Calculated properties

When double perovskite MgLa2GeO6 (element: La) is calculated with r2SCAN, harmonic, the one-dimensional root-mean-square displacement of lanthanum at 298 K from r2SCAN is 0.07 Å.